Simulation summary

* hydroxylated bixbyite In2O3(111), with 3.4 bridging OH per nm², reaction O-GaMe2* + H2O → O-GaMe(OH)* + CH4 (co-reactant's ligand exchange; following O-H* + GaMe3 → O-GaMe2* + CH4; the grafted Ga is bonded to one O and one OH of the surface), 1.78 nm² cell: rev-vdW-DF2//r2SCAN+rVV10 (remark: r2SCAN+rVV10 missed its lab check on barriers; the barrier may be largely the molecule's release from another site) activation energy (largest minimum-to-saddle rise) 1.28 eV, transition-state energy relative to the separated reactants 0.34 eV
* a Si vacancy near the interface of pseudomorphic Si on Si0.75Ge0.25(001), 7.4 Å into the Si from interface 1, at a site bonded to 4 Si: HSE06 (remark: one site in one model; this method missed its lab check; includes rebonding) position of the vertical -1 → -2 level above the top of the valence band of Si₀.₇₅Ge₀.₂₅ 1.04 eV, E(q = -2, geometry of q = -1) − E(q = -2, relaxed geometry) 0.27 eV, position of the vertical -2 → -1 level above the top of the valence band of Si₀.₇₅Ge₀.₂₅ 0.50 eV, E(q = -1, geometry of q = -2) − E(q = -1, relaxed geometry) 0.27 eV, ΔQ (-1/-2) 6.2 amu^½ Å
* β-ZrF₄ (1̄11) surface, ligand transfer F* + SOCl2 → Cl* + SOFCl, which hands Cl to a top Zr atom (originally bonded to 6 F), 1.80 nm² surface cell: HSE06-D3(BJ)//r2SCAN+rVV10 (remark: r2SCAN+rVV10 missed its lab check on barriers; includes a rearrangement after desorption; the barrier may be largely the molecule's release from another site) effective barrier including desorption, defined as the largest rise from any state to a later state 1.59 eV
* NbN(100), bare before modification, with each of 10.3 N per nm² replaced by 3 F, 0.78 nm² surface cell: r2SCAN+rVV10 (remark: a rebuilt layer, which a real surface needn't reach; from a provisional projection; the slab may be too thin) ⟨ICOHP⟩ of intact Nb–N back bonds, before modification, surface Nb sites taking up 1 added F -3.44 eV, mean ICOHP per intact Nb–N back bond in the modified surface, surface Nb carrying 1 added F -3.68 eV
* amorphous oxide with a metal composition of In:Ga:Zn = 2:1:1, O atom (bonded to 1 In, 2 Ga and 1 Zn; 2.86 Å from the defect) at interstitial H (charge -1; as a hydroxyl; nearest metals Zn at 2.6 Å, Ga at 2.7 Å, In at 2.7 Å, In at 2.7 Å and Zn at 3.1 Å): LAK on r2SCAN geometries (remark: such values missed their lab check; a learned potential made the glass; it may ionize in a larger cell; metals trap two of the electrons, and in HSE06 such forms are almost never as stable as charge +1) ¹⁷O NMR quadrupolar coupling parameter C_Q -1.40 MHz
* fluorine interstitial (F_i) in a-In-Ga-Zn-O with In:Ga:Zn = 2:2:1, site where it relaxes to a fluoride ion in charge state -1, F coordinated to two In atoms at 2.18 and 2.32 Å, E_F at the CBM, relative to ½F₂: r2SCAN (remark: a learned potential made the glass; not checked against measurements; one site in one model) ΔE_f (charge -1) -3.41 eV
* Ta (Im3̄m), vacancy-assisted K migration, substitutional on the Ta site, paired with V_Ta: optB86b-vdW on r2SCAN geometries (remark: the same calculation in r2SCAN missed its lab check on differences between solutes; may not be converged with the cell's size) activation energy for diffusion including vacancy formation, thermal equilibrium vacancies 2.96 eV, extrinsic diffusion activation energy (fixed vacancy concentration) -0.23 eV
* Si(100)-(2×1):H with H–Si–Si–H dimers, Ni atom (in C8H18N2Ni; bonded to H and 2 N, and to 2 Si of the surface) of the adsorbed product of the step Si-H* + Ni(iPr-amd)2 → Si-Ni(iPr-amd)* + HiPr-amd (iPr-amd = N,N'-diisopropylacetamidinato), at a coverage of 0.85/nm²: r2SCAN on r2SCAN+rVV10 geometries (remark: the product may have lower forms) Bader charge on Ni in the ground state 0.35 e, Bader charge on core-ionised Ni, counting the hole's positive charge 0.50 e, Bader electrons gained by the adsorbate upon core-hole creation (overestimates the charge transfer) 0.58
* alpha-quartz SiO₂ (P3₂21), P_Si–Hᵢ complex, net magnetization 1 μB (q = -1), 0 μB (q = -2), metastable geometry for q = -1: DD-r2SCAN (remark: one charge is never the lowest (negative U); the pair isn't bound at some charges; such values missed their lab check) vertical optical emission energy, conduction band to defect, charge -1 before capture 1.82 eV, vertical photoionization energy for electron emission from charge state -2 5.61 eV, vertical photoluminescence energy for hole capture at charge -2 4.97 eV, vertical optical transition energy for hole ionization at q = -1 8.76 eV
* loss of one H atom from adsorbed BH₃ to the Mo(321) surface, leaving BH₂* and H*, at a N(CH₃)₂ precoverage of 3.6 per nm², surface cell area 1.11 nm²: RPBE//rev-vdW-DF2 (remark: not checked against measurements; the layer rearranges into a higher form than its reference, and a lower one may exist) Δ_rE for separately adsorbed species -0.53 eV
* WC (P6̄m2), WC-type phase, hydrostatically compressed to 4 GPa, then stretched along [21̄1̄0], other stresses kept at their preload values, stress and strain measured from the preloaded state: r2SCAN volume strain ε_V in tension at ε = 15% 7.7 %, volume strain ε_V in tension at ε = 17.5% 8.8 %, volume strain ε_V in tension at ε = 20% 9.9 %, volume strain ε_V in tension at ε = 22.5% 10.5 %, volume strain ε_V in tension at ε = 25% 10.9 %, volume strain ε_V in tension at ε = 27.5% 11.1 %
* the gas-phase abstraction Nb(CH3)3Cl2 + H → Nb(CH2)(CH3)2Cl2 + H2: transition-state theory with Eckart tunneling on ωB97M-V//ωB97X-D3(BJ) (remark: not checked against measurements) log10 of the ratio of reaction rate to collision rate at 100 °C in the high-pressure limit -5.3, log10 of the ratio of reaction rate to collision rate at 200 °C in the high-pressure limit -4.7, log10 of the ratio of reaction rate to collision rate at 300 °C in the high-pressure limit -4.1, log10 of the ratio of reaction rate to collision rate at 400 °C in the high-pressure limit -3.8
* interstitial H near the interface of amorphous HfO2 on amorphous SiO2, 5.5 Å into the amorphous HfO2 from interface 2, bonded to 1 O at charge +2, bonded to 3 Hf at charge -1, Fermi level at the VBM of amorphous HfO2, against H2 molecules: HSE06 (remark: one site in one model; its depth differs with its charge; not checked against measurements) ΔE_f, charge state -1 4.39 eV
* reaction Ni(tmeda)Cl2* + Al(CH3)2* → Ni(tmeda)Cl* + Al(CH3)2Cl* on Ni(111), tmeda: tetramethylethylenediamine: harmonic transition-state theory on rev-vdW-DF2 (remark: this method missed its lab check on barriers; the path may rise further; only an estimate, as no saddle converged) common logarithm of the rate constant of the forward reaction in s⁻¹ per site, at 200 °C and unit coverages 13.0, common logarithm of the rate constant of the forward reaction in s⁻¹ per site, at 300 °C and unit coverages 13.1, common logarithm of the rate constant of the forward reaction in s⁻¹ per site, at 400 °C and unit coverages 13.1
* InN (space group P63mc) doped with 2.0×10²¹ cm⁻³ C (6.25% of the In sublattice), periodic array of neutral dopants, at the undoped r2SCAN lattice, a competing form, site symmetry 3m: r2SCAN (remark: not checked against measurements) energy relative to the preferred form with site symmetry m 1.43 eV, ⟨d_NN⟩ around C 1.866 Å, d_min(C–NN) 1.415 Å, maximum nearest-neighbor (NN) distance d_max of C 3.220 Å, C off-centering distance 0.62 Å
* Si0.5Ge0.5(100)-(2×1), with one H on each dimer atom, etch step (*Ge)2(*SiH)Ge• + HF(g) → (*Ge)2(*SiH)GeF + H(g) (the dangling bond taking F from HF), 1.22 nm² cell: rev-vdW-DF2//r2SCAN+rVV10 (remark: not checked against measurements; one random arrangement of the alloy) reaction energy from separated reactants to separated products 1.25 eV
* clean GaN(101̄0) surface, C atom (in CH3AlCl; bonded to 3 H and Al) of reacted AlMe2Cl (split into CH3AlCl (on Ga and N) and CH3 (on Ga)), at a coverage of 1.01/nm²: r2SCAN ΔSCF on r2SCAN+rVV10 geometries (remark: not checked against measurements; other products may be lower) C 1s binding energy shift relative to C bonded to 3 H and Al in gas-phase AlMe2Cl -1.50 eV, ΔE_IS(C 1s) vs. C bonded to 3 H and Al in gaseous AlMe2Cl -0.12 eV, final-state (screening) contribution to the C 1s core-level shift relative to C bonded to 3 H and Al in gaseous AlMe2Cl -1.38 eV
* neutral aqueous hydrolysis of Si(OH)₃–OSi(OH)₃ (a cluster mimicking SiO₂) at the Si–O bond, in neat water with 6 additional explicit waters, associative route: r2SCAN-D4/SMD//B3LYP-D4 (remark: this method missed its lab check) ΔG(separated reactants → reactant complex) at 25 °C -21.0 kJ/mol, Gibbs energy change from the separated reactants to the first intermediate (adduct) at 25 °C 32.0 kJ/mol, Gibbs free energy of the second intermediate (adduct) relative to the separated reactants at 25 °C 50.8 kJ/mol, relative free energy ΔG of the adduct INT3 at 25 °C with the separated reactants as reference 51.0 kJ/mol, relative free energy of the product complex (PC) at 25 °C, with the sum of the isolated reactants set to zero -0.5 kJ/mol
* surface reaction H₂O₂* → OOH* + H* on the (111) face of rhodium at an initial methylcyclopentadienyl (MeCp) coverage of 1.9 nm⁻², surface cell area 1.57 nm²: RPBE//rev-vdW-DF2 (remark: the clean surface's value is doubtful; the clean surface's cell may differ in width) coverage-induced shift of the transition-state energy from its clean-surface value, both relative to the gas phase -0.04 eV
* (0001) face of wurtzite-structure ZnO after hydroxylation, carrying 5.6 OH bridges per nm², O atom (in HO2; bonded to H and O, and to Zn of the surface; donating an H bond to O) of the adsorbed product of the step OH* + H2O2 → OOH* + H2O, at a coverage of 0.92/nm²: r2SCAN ΔSCF on r2SCAN+rVV10 geometries (remark: the slab has an unscreened polarization field; the slab's own field lowers the top's lines by roughly 0.2 eV against the substrate's; the product may have lower forms) initial-state O 1s chemical shift referenced to the substrate signal 1.60 eV
* tellurantimony (Sb₂Te₃), Pt_Sb: HSE06 (remark: a charge may not be stable; a further charge may be stable; this method missed its lab check) maximum stable charge state 1 e
* the reaction AlH(CH3)2* → Al(CH3)2* + H* on Al/Rh-terminated RhAl(110) precovered with 7.9 CH3 per nm², 1.01 nm² cell: harmonic transition-state theory on RPBE//rev-vdW-DF2 (remark: the surface itself rearranges; the layer rearranges into a higher form than its reference, and a lower one may exist; any barrier to entering the layer is left out) common logarithm of the reaction probability per surface collision from the gas phase at 300 °C, layer blocking not included -17.8
* wurtzite GaN with Li on 12.5% of the cation sites and Zr on 25% of the cation sites, stress-free, one quasi-random Ga30Zr12Li6N48 cell, uniform polarization reversal through the layered hexagonal structure: LDA (remark: not checked against measurements) ferroelectric switching barrier 132.5 meV per formula unit, relative energy of the reversed state (initial state = 0, dopants not redistributed) -0.6 meV per formula unit, half the switched polarization along c 107.8 μC/cm²
* gaseous SiH3(StBu), name: (tert-butanethiolato)silane: binary-encounter-Bethe (BEB) theory on G0W0 levels//ωB97X-D3(BJ) (remark: not checked against measurements) σ_ion (total, electron impact, 10 eV) 0.182 Å², σ_ion (total, electron impact, 12 eV) 0.824 Å², σ_ion (total, electron impact, 15 eV) 3.12 Å², σ_ion (total, electron impact, 20 eV) 7.96 Å², σ_ion (total, electron impact, 30 eV) 14.7 Å², σ_ion (total, electron impact, 50 eV) 19.5 Å²